| Compound | Symmetry | Case | Method | Theoretical band gap [eV] |
|---|---|---|---|---|
| tetragonal CdBaAsF(100) surface | P4/nmm | 6.6 Å film | hybrid DFT (HSE06) | 1.23 |